| Crystal | Symmetry | Method | Result |
|---|---|---|---|
| PbLu2Se4 | Pnma | r2SCAN shifted to the HSE06 gap+SOC | refractive index at long wavelengths 2.91; electronic permittivity 8.46; refractive index at 589 nm 3.29; birefringence at long wavelengths 0.022; birefringence at 589 nm 0.027; onset of direct absorption at 1 per μm 2.45 eV |
| Al2FeY | Cmcm | DFT (r2SCAN) | electrons per atom (filled shells, Y 4d) 2.2; band centre from the Fermi level (filled shells, Y 4d) -2.13 eV; electrons per atom (filled shells, Fe 3d) 6.8; band centre from the Fermi level (filled shells, Fe 3d) -2.46 eV; electrons per atom (filled shells, Al 3p) 2.3; band centre from the Fermi level (filled shells, Al 3p) -2.71 eV |
| Pd3Fe | R-3m | DFT (r2SCAN) | mean Bader basin volume (Fe) 11.2 Å³; mean Bader basin volume (Pd) 15.5 Å³ |
| EuLiAs2O7 | P1 | r2SCAN shifted to the HSE06 gap | refractive index at 589 nm (at 53° from b) 1.65; refractive index at 589 nm (at 38° from c) 1.69; refractive index at 589 nm (at 28° from a) 1.70 |
| InPd6Sr2 | C2/m | DFT (r2SCAN) | unscreened plasma energy of free electrons 3.33 eV; least unscreened plasma energy over polarisations 3.08 eV; plasmonic quality −ε1/ε2 at 633 nm 0.17; sunlight absorbed by an opaque piece 43 %; daylight through a 10 nm film 29 %; width of hyperbolic range 0.00 eV |
| La8Rh5Ir | I-4 | DFT (r2SCAN) | states at Fermi level with spin-orbit coupling 0.69 per eV per atom; cohesive energy with spin-orbit coupling 5.27 eV/atom |
| Fe3S | I-4 | DFT (r2SCAN) | plasma frequency 1.55 eV; rms Fermi velocity 1.88 ×10⁵ m/s; resistivity times mean free path 47.2 ×10⁻¹⁶ Ω m²; lowest plasma frequency 1.25 eV; highest plasma frequency 2.02 eV; resistivity times mean free path along best axis 31.0 ×10⁻¹⁶ Ω m² |
| Cd2Ca3P4 | C2/m | DFT (r2SCAN) | nearest neighbours (P–P) 2.26 Å; nearest neighbours (Cd–P) 2.61 Å; nearest neighbours (Ca–P) 2.87 Å |